DFT results

DFT (PBE) run on NaBaLi₄Si₂ (Pmm2, No. 25), superlattice, 1/1 stacking finished: average distance from Na to its 12 nearest neighbors = 3.424 Å